DFT (r2SCAN) run on a-InGaO (In:Ga = 1:2), Ga atom (with a share of the trapped electrons; neighbours O at 1.86, 1.89 and 1.91 Å; nearest metal Ga at 2.67 Å; 1.63 Å from the defect) at an O vacancy (charge 0; the missing O was bonded to 3 Ga; nearest metals Ga at 1.6 Å, Ga at 1.7 Å, Ga at 2.3 Å, Ga at 2.9 Å and Ga at 3.1 Å) (remark: not checked against measurements; a learned potential made the glass; with the core hole its sign may differ) finished: initial-state Ga 1s core-level shift (CLS) from the mean Ga binding energy in the defect-free film = 0.20 eV, initial-state Ga 1s core-level shift (CLS) from the same atom's binding energy in the pristine structure = 0.05 eV
r2SCAN on HSE06 geometries run on wurtzite AlN [P63mc], Y on Al's site next to a vacancy of Al, charge -1, spin 1, about Cs symmetry, nucleus: N with 2 Al at 1.78 to 1.79 Å and 1 Y at 2.10 Å, 3.16 Å from the atom with the most spin (remark: in a test radical the isotropic part was over 25% off the all-electron value) finished: ¹⁴N isotropic hyperfine coupling constant = 14.3 MHz, ¹⁴N dipolar HFCC A_dip (A∥ = A_iso + 2A_dip) = 6.15 MHz